NiN4H6O4 (C2/m) by GAM (remark: doubtful) -> harmonic mean of the directional hole effective masses 6.766 mₑ
FeIr3 (P6_3/mmc), using the WIr3 cell parameters by LDA -> D(E) averaged from about 0.2 eV below to about 0.2 eV above EF 1.381 states/eV per atom, spin polarisation in the vicinity of the Fermi level 45.04 %, largest atomic spin magnetic moment 2.378 Bohr magnetons
Zn4NiMnGa2 (P4/mmm) by HSE06 (remark: not the ground state) -> magnetic moment per atom 0.57 Bohr magnetons per atom
Pt4NiCd (P4/mmm) by MACE-MPA-0 (machine-learned potential) -> E_f -0.13 eV atom⁻¹
CuZrN2 (P3m1) by HSE06 -> frequency of the lowest Γ-point optical mode (negative values denote imaginary frequencies) 80.14 cm^-1
ScPtNS (P4/mmm) by GGA-PBEsol -> calculated E_gap 0.00 eV
AlGaSSe2 (Cm), ordering with Cm symmetry, 71% of pairs unlike by HSE06 -> cell volume per atom 24.5 Å^3/atom
CoPtCu5 (R3m) by GGA-PBEsol -> cell volume per atom 12.0 Å^3/atom